Simulation summary

## Rb5TaCu2P4 [Pc]
r²SCAN results
crystal density: 3.72 g/cc
energy relative to the most stable decomposition products: 41 meV atom⁻¹
cohesive energy (E_coh): 3.23 eV per atom